| Compound | Symmetry | Case | Theory | Remark | Result |
|---|---|---|---|---|---|
| (SF$_3$)(BF$_4$) | R3 | - | the Bethe-Salpeter equation for an X-ray absorption spectrum (on r²SCAN's bands) | - | BSE absorption cross-section at the first S K-edge peak 1.51 Mb |
| Zr3B2N2 | P-6m2 | (10-10) surface | r²SCAN | - | E$_{surf}$ 2.49 J m⁻² |
| Mg$_2$Mn(CN$_2$)$_3$ | C2/m | - | HSE | - | theoretical electronic band gap 4.13 eV |
| RhTiSbO$_6$ | P4$_2$nm | - | r²SCAN | - | enthalpy of formation -1.97 eV/atom |
| AgAuInAlTe$_4$ | I$\bar{4}$ | temperature: 300, bands: hse06, carriers: electrons, doping: 19 | phonons at Γ and the response to a field (r²SCAN+rVV10) | - | ε$_{static}$ as supplied to AMSET 13.6; effective energy of the polar optical phonons 12 meV |
| Si$_3$As$_2$S$_3$ | Imm2 | - | r²SCAN+rVV10 | - | crystal density 3.19 g/cm³; E$_{compound}$ − E$_{competing}$ phases 72 meV/atom; atomization energy per atom 4.12 eV/atom |
| Sr6Ni5O15 | P321 | - | r²SCAN+U | without scattering by spins | directionally averaged isotopically pure lattice thermal conductivity κ$_{lat}$ at room temperature from the Boltzmann transport equation with r²SCAN+U 1.49 W m⁻¹ K⁻¹ |
| Fe3Ru3Al4Si6 | P-4n2 | - | HSE | - | theoretical direct band gap 1.19 eV |